Computed values

a-InGaZnO4 cooled at a rate of 3 × 10¹² K/s, In atom (bonded to 6 O; 2.78 Å from the defect) at interstitial H (charge +1; as a hydroxyl; nearest metals Zn at 2.4 Å, In at 2.6 Å, In at 2.7 Å, In at 2.8 Å and In at 2.8 Å) by LAK on r²SCAN geometries (remark: such values missed their lab check, which had only other elements; a learned potential made the glass) -> quadrupole coupling C_Q of ¹¹⁵In -129 MHz